[PBEsol] gallium bismuth antimonide (Ga4Bi3Sb) (I4mm): density of states within about 0.2 eV of the Fermi level = 0.276 states/eV per atom
[PBEsol+D3(BJ)] intermetallic Ca2In (Cmcm), under 3 GPa pressure: density of states within about 0.2 eV of the Fermi level = 0.734 states/eV per atom